First-principles data

Task: estimate the r2SCAN meta-GGA result for hexagonal Sc₄BiN₂S (P6̄m2).
Answer: DOS at EF with SOC 0.53 per eV per atom

Q: What does r2SCAN meta-GGA give for trigonal Zn₂Pt₂Ca₃As₄ (P3̄m1)?
A: The DOS at EF with SOC is 0.31 per eV per atom.

Task: estimate the r2SCAN meta-GGA result for tetragonal ZnRuNiTa (I4̄m2).
Answer: DOS at EF with SOC 0.32 per eV per atom and atomization energy per atom with SOC 5.23 eV atom⁻¹

Task: estimate the r2SCAN meta-GGA result for monoclinic BiAu₈Ag₂ (C2/m).
Answer: DOS at EF with SOC 0.25 per eV per atom

Task: estimate the r2SCAN meta-GGA result for hexagonal CuPtPdMg₃Y₃ (P6̄).
Answer: DOS at EF with SOC 0.77 per eV per atom

Q: What does r2SCAN meta-GGA give for TaNiZn (Pmma)?
A: The DOS at EF with SOC is 0.44 per eV per atom and the atomization energy per atom with SOC is 4.69 eV atom⁻¹.

Q: What does r2SCAN meta-GGA give for monoclinic Mo₂WV₂ (C2/m)?
A: The DOS at EF with SOC is 0.53 per eV per atom.

Q: What does r2SCAN meta-GGA give for tetragonal Zn₄Au₃Rh (P4/mmm)?
A: The DOS at EF with SOC is 0.24 per eV per atom.

Task: estimate the r2SCAN meta-GGA result for PuRu2 (Fd-3m).
Answer: DOS at EF with SOC 1.16 per eV per atom

Q: What does r2SCAN meta-GGA give for orthorhombic BiRhCa (Pnma)?
A: The DOS at EF with SOC is 0.52 per eV per atom.

Task: estimate the r2SCAN+rVV10 result for KCoUTe3 (Cmcm).
Answer: DOS at EF with SOC 0.38 per eV per atom

Task: estimate the r2SCAN+rVV10 result for monoclinic Y₄GeTe₂Se (P2/m).
Answer: DOS at EF with SOC 0.35 per eV per atom

Task: estimate the r2SCAN meta-GGA result for orthorhombic AuRhMg (Cmcm).
Answer: DOS at EF with SOC 0.52 per eV per atom

Task: estimate the r2SCAN+rVV10 result for monoclinic UCd₂Rb₂Se₄ (C2/m).
Answer: DOS at EF with SOC 0.04 per eV per atom

Q: What does r2SCAN meta-GGA give for hexagonal Ga₂FeHf₆ (P6̄2m)?
A: The DOS at EF with SOC is 0.99 per eV per atom.

Q: What does r2SCAN+rVV10 give for tetragonal AgPrSb₂ (P4/nmm)?
A: The DOS at EF with SOC is 0.21 per eV per atom.

Task: estimate the r2SCAN meta-GGA result for tetragonal RuNbTa₆ (I4/mmm).
Answer: DOS at EF with SOC 0.86 per eV per atom and atomization energy per atom with SOC 7.37 eV atom⁻¹

Q: What does r2SCAN meta-GGA give for MoPt2-type Pt₂W?
A: The DOS at EF with SOC is 0.55 per eV per atom and the atomization energy per atom with SOC is 6.29 eV atom⁻¹.

Q: What does r2SCAN meta-GGA give for rhombohedral Al₈NbHf₃ (R3m)?
A: The DOS at EF with SOC is 0.43 per eV per atom and the atomization energy per atom with SOC is 4.90 eV atom⁻¹.

Q: What does r2SCAN meta-GGA give for tetragonal Pt₂BiO₄ (I4₁/a)?
A: The DOS at EF with SOC is 0.31 per eV per atom.

Q: What does r2SCAN meta-GGA give for cubic CoCrTaTi (F4̄3m)?
A: The DOS at EF with SOC is 0.36 per eV per atom and the atomization energy per atom with SOC is 5.17 eV atom⁻¹.

Q: What does r2SCAN meta-GGA give for AuCu3-type YSn3 (Pm-3m)?
A: The DOS at EF with SOC is 0.61 per eV per atom.

Task: estimate the r2SCAN meta-GGA result for monoclinic BiAg₂Ca₈ (C2/m).
Answer: DOS at EF with SOC 0.61 per eV per atom

Task: estimate the r2SCAN meta-GGA result for hexagonal Co₆MgSbAs₃ (P6̄m2).
Answer: DOS at EF with SOC 0.39 per eV per atom